DFT results

According to PBEsol, HfZr2Hg3 in I4/mmm (remark: doubtful: the average over energy may be far from the value at the Fermi level itself, and can even change the other way) has an electronic DOS in a window of about ±0.4 eV centered on the Fermi energy of 0.769 states/eV per atom. According to r2SCAN+D3(BJ)+SOC, Mg4Pd3Cu in Fmmm has an electronic DOS in a window of about ±0.4 eV centered on the Fermi energy of 0.336 states/eV per atom. According to rVV10, Ta3ReS6Se2 in Imm2 has an electronic DOS in a window of about ±0.4 eV centered on the Fermi energy of 0.373 states/eV per atom. According to v2-sregTM, NbMo3Se6Te2 in P3m1 (biaxially strained by -0.8% in the (0001) plane) (remark: doubtful: the average over energy may be far from the value at the Fermi level itself, and can even change the other way) has an electronic DOS in a window of about ±0.4 eV centered on the Fermi energy of 0.276 states/eV per atom. At the PBEsol level, HfFe4Al8 in I4/mmm (at 5 GPa) shows an electronic DOS in a window of about ±0.4 eV centered on the Fermi energy of 0.526 states/eV per atom, a spin polarization ratio near the Fermi energy of -12.82 %, a Voigt–Reuss–Hill shear modulus of 108.2 GPa, a Young's modulus (Voigt–Reuss–Hill average) of 267.2 GPa, a stiffness matrix element C11 of 350.4 GPa and a stiffness matrix element C12 of 78.53 GPa. At the AM05 level, Cr4AlN3 in P63/mmc shows an electronic DOS in a window of about ±0.4 eV centered on the Fermi energy of 0.812 states/eV per atom, a spin polarization ratio near the Fermi energy of 48.88 % and a largest local magnetic moment (spin contribution) of 2.357 Bohr magnetons. According to PBEsol, CrNi2Al in Pm-3m (remark: not the ground state) has an electronic DOS in a window of about ±0.4 eV centered on the Fermi energy of 0.924 states/eV per atom, a spin polarization ratio near the Fermi energy of 12.77 % and a largest local magnetic moment (spin contribution) of 2.248 Bohr magnetons. At the r²SCAN level, La6YSe8 in Fm-3m shows an electronic DOS in a window of about ±0.4 eV centered on the Fermi energy of 0.499 states/eV per atom, a Voigt–Reuss–Hill shear modulus of 34.35 GPa, a Young's modulus (Voigt–Reuss–Hill average) of 87.09 GPa, a stiffness matrix element C11 of 150.4 GPa, a stiffness matrix element C12 of 18.56 GPa and a stiffness matrix element C44 of 21.50 GPa.